compound, symmetry, functional, remark, highest phonon wavenumber at q = 0 (without LO–TO splitting) [cm-1]
V4Mo, #166, AM05, without LO-TO splitting, 272